First-principles data

cubic lanthanum iridium phosphide (LaIrP) (space group P2_13, #198) / DFT-r2SCAN / interband ε2 (3 eV) 13 / interband ε2 (5 eV) 9.1
orthorhombic Hf-Zn-Al compound Hf3Zn3Al (space group Imm2, #44) / DFT-r2SCAN / interband ε2 (3 eV) 11 / interband ε2 (5 eV) 12
hexagonal zirconium copper phosphide (Zr6CuP2) (space group P-62m, #189) / DFT-r2SCAN / interband ε2 (0.5 eV) 49 / interband ε2 (0.75 eV) 26 / interband ε2 (1 eV) 30 / interband ε2 (1.25 eV) 33 / interband ε2 (1.5 eV) 26 / interband ε2 (2 eV) 23
SmZnSn (space group P63/mmc) / DFT-r2SCAN / interband ε2 (0.5 eV) 3.3 / interband ε2 (0.75 eV) 11 / interband ε2 (1 eV) 23 / interband ε2 (1.25 eV) 27 / interband ε2 (1.5 eV) 29 / interband ε2 (2 eV) 22
tetragonal calcium silicide (CaSi3) (space group I4/mmm, #139) / DFT-r2SCAN / interband ε2 (3 eV) 19 / interband ε2 (5 eV) 7.9
Sr2Pt4ZnGa3 (space group P-4m2) / DFT-r2SCAN / interband ε2 (0.5 eV) 62 / interband ε2 (0.75 eV) 64 / interband ε2 (1 eV) 37 / interband ε2 (1.25 eV) 25 / interband ε2 (1.5 eV) 17 / interband ε2 (2 eV) 13
triclinic Cu-Ga-Al compound Cu7GaAl4 (space group P-1, #2) / DFT-r2SCAN / interband ε2 (0.5 eV) 97 / interband ε2 (0.75 eV) 46 / interband ε2 (1 eV) 22 / interband ε2 (1.25 eV) 17 / interband ε2 (1.5 eV) 21 / interband ε2 (2 eV) 27
AgInS2 (space group Pmn21) / r²SCAN+rVV10 / interband ε2 (3 eV) 3.2 / interband ε2 (5 eV) 6.0
tetragonal rhodium tantalum germanide (Rh2TaGe) (space group I4/mmm, #139) / DFT-r2SCAN / interband ε2 (3 eV) 23 / interband ε2 (5 eV) 15
rhombohedral Zr6ON (space group R32, #155) / DFT-r2SCAN / interband ε2 (0.5 eV) 52 / interband ε2 (0.75 eV) 42 / interband ε2 (1 eV) 34 / interband ε2 (1.25 eV) 30 / interband ε2 (1.5 eV) 26 / interband ε2 (2 eV) 21
Sc3IrGa5 (space group P-62m) / DFT-r2SCAN / interband ε2 (3 eV) 16 / interband ε2 (5 eV) 11
cubic Sc-Ru-Ir-Al compound ScRuIrAl (space group F-43m, #216) / DFT-r2SCAN / interband ε2 (0.5 eV) 59 / interband ε2 (0.75 eV) 28 / interband ε2 (1 eV) 15 / interband ε2 (1.25 eV) 7.3 / interband ε2 (1.5 eV) 10 / interband ε2 (2 eV) 17
cubic potassium sodium magnesium fluoride (K4NaMg3F12) (space group Im-3m, #229) / DFT-r2SCAN / interband ε2 (0.5 eV) 0.73 / interband ε2 (0.75 eV) 0.34 / interband ε2 (1 eV) 0.36 / interband ε2 (1.25 eV) 0.06 / interband ε2 (1.5 eV) 0.07 / interband ε2 (2 eV) 0.02
orthorhombic Ca-La-Rh compound Ca2LaRh (space group Cmcm, #63) / DFT-r2SCAN / interband ε2 (3 eV) 7.9 / interband ε2 (5 eV) 4.2
tetragonal niobium vanadium gold nitride (Nb2VAuN) (space group P4/mmm, #123) / DFT-r2SCAN / interband ε2 (3 eV) 15 / interband ε2 (5 eV) 6.5
tetragonal lanthanum tin germanide (LaSnGe2) (space group P4/mmm, #123) / DFT-r2SCAN / interband ε2 (3 eV) 12 / interband ε2 (5 eV) 6.1
Pd8Sb2P (space group C2/m) / DFT-r2SCAN / interband ε2 (3 eV) 10 / interband ε2 (5 eV) 7.0
Y2IrPd3In2 (space group P3m1) / DFT-r2SCAN / interband ε2 (0.5 eV) 105 / interband ε2 (0.75 eV) 59 / interband ε2 (1 eV) 25 / interband ε2 (1.25 eV) 21 / interband ε2 (1.5 eV) 17 / interband ε2 (2 eV) 12
monoclinic calcium scandium selenide (CaSc5Se6) (space group C2/m, #12) / DFT-r2SCAN / interband ε2 (0.5 eV) 58 / interband ε2 (0.75 eV) 11 / interband ε2 (1 eV) 4.5 / interband ε2 (1.25 eV) 2.9 / interband ε2 (1.5 eV) 2.5 / interband ε2 (2 eV) 1.8
tetragonal yttrium magnesium zirconium nitride (Y2MgZrN) (space group P4/mmm, #123) / DFT-r2SCAN / interband ε2 (3 eV) 11 / interband ε2 (5 eV) 4.8
orthorhombic lanthanum palladium silicide (LaPd3Si) (space group Imma, #74) / DFT-r2SCAN / interband ε2 (0.5 eV) 56 / interband ε2 (0.75 eV) 43 / interband ε2 (1 eV) 33 / interband ε2 (1.25 eV) 26 / interband ε2 (1.5 eV) 22 / interband ε2 (2 eV) 19
Y6BiAs2S3 (space group C2/m) / DFT-r2SCAN / interband ε2 (3 eV) 7.2 / interband ε2 (5 eV) 7.4
Ca2Ni3Si2 (space group Pmma) / DFT-r2SCAN / interband ε2 (3 eV) 7.7 / interband ε2 (5 eV) 5.6
monoclinic La-Cu-Ga compound La3Cu8Ga3 (space group C2/m, #12) / DFT-r2SCAN / interband ε2 (0.5 eV) 86 / interband ε2 (0.75 eV) 61 / interband ε2 (1 eV) 48 / interband ε2 (1.25 eV) 31 / interband ε2 (1.5 eV) 23 / interband ε2 (2 eV) 17
cubic Hf-Mn-Ru compound HfMnRu2 (space group Fm-3m, #225) / DFT-r2SCAN / interband ε2 (0.5 eV) 92 / interband ε2 (0.75 eV) 66 / interband ε2 (1 eV) 56 / interband ε2 (1.25 eV) 41 / interband ε2 (1.5 eV) 26 / interband ε2 (2 eV) 20
Hf4Ni3Rh (space group Pmm2) / DFT-r2SCAN / interband ε2 (0.5 eV) 79 / interband ε2 (0.75 eV) 57 / interband ε2 (1 eV) 45 / interband ε2 (1.25 eV) 30 / interband ε2 (1.5 eV) 24 / interband ε2 (2 eV) 19
orthorhombic Ba-Zn-Al compound BaZnAl (space group Cmcm, #63) / r²SCAN+rVV10 / interband ε2 (0.5 eV) 48 / interband ε2 (0.75 eV) 23 / interband ε2 (1 eV) 16 / interband ε2 (1.25 eV) 13 / interband ε2 (1.5 eV) 18 / interband ε2 (2 eV) 12
monoclinic Y-Zn-Al compound Y3Zn4Al7 (space group C2/m, #12) / DFT-r2SCAN / interband ε2 (3 eV) 21 / interband ε2 (5 eV) 6.9
tetragonal Ba-Ag-Ga compound Ba2Ag3Ga5 (space group P-4m2, #115) / DFT-r2SCAN / interband ε2 (3 eV) 11 / interband ε2 (5 eV) 5.6
orthorhombic LiTeI4 (space group Cccm, #66) / r²SCAN+rVV10 / interband ε2 (0.5 eV) 6.7 / interband ε2 (0.75 eV) 1.7 / interband ε2 (1 eV) 2.2 / interband ε2 (1.25 eV) 6.2 / interband ε2 (1.5 eV) 5.5 / interband ε2 (2 eV) 2.9
tetragonal manganese cobalt germanide (MnCoGe) (space group P4/nmm, #129) / DFT-r2SCAN / interband ε2 (3 eV) 14 / interband ε2 (5 eV) 7.5
tetragonal erbium osmium silicide (ErOs2Si2) (space group I4/mmm, #139) / DFT-r2SCAN / interband ε2 (3 eV) 11 / interband ε2 (5 eV) 10